Calculated properties

| formula | space group | case | functional | remark | result |
|---|---|---|---|---|---|
| molybdenite (molybdenum(IV) sulfide) | P6₃/mmc | F_S–P_S center, 2H polytype, at the measured lattice, charge 0, atom: Mo with 1 F at 2.23 Å, 4 S at 2.37 to 2.40 Å and 1 P at 2.41 Å, 2.2 Å from the defect | r2SCAN ΔSCF | such values missed their lab check, which had only other elements | Mo 3d core-level shift (CLS) referenced to the ideal bulk crystal -0.05 eV; Mo 3d BE shift due to initial-state effects, relative to the perfect lattice -0.01 eV; screening contribution to the Mo 3d binding-energy shift with respect to the pristine crystal -0.04 eV |
| Mo(110)–amorphous Al₂O₃–Mo(110) junction with O added at an areal density of 6.2 nm⁻² | - | Mo atom (bonded to 1 O at 2.06 Å and 9 Mo at 2.59 to 3.24 Å; 4.3 Å from the defect's centre; in the electrode's outer plane) at N on O's site (1.0 Å outside the electrode's outer plane) in a stack | LAK ΔSCF on r2SCAN geometries | atoms' shifts narrowly missed their lab check; one small model of the interface; the stack has a lower, rebuilt form; includes a wider rearrangement of the stack; atoms move off their sites | Mo 3d CLS vs. the same atom with the defect absent -0.31 eV |
| wurtzite GaN | P63mc | interstitial Mo, charge +4, atom: Mo with 5 N at 1.75 to 2.26 Å and 5 Ga at 2.44 to 2.63 Å, part of the defect | HSE06 ΔSCF on r2SCAN geometries | such values missed their lab check, which had only other elements | Mo 3d XPS chemical shift vs. Mo on the Ga site (q = +3) -1.32 eV |
| m-HfO₂(010) between Mo(110) electrodes | - | Mo atom (bonded to 1 H at 1.78 Å and 10 Mo at 2.69 to 3.15 Å; bonded to the added H; in the electrode's outer plane) at H on O's site (1.8 Å into the monoclinic HfO2(010) from the electrode's outer plane) in a stack | LAK ΔSCF on r2SCAN geometries | atoms' shifts narrowly missed their lab check; one small model of the interface; atoms move off their sites | Mo 3d CLS vs. the same atom with the defect absent 0.15 eV |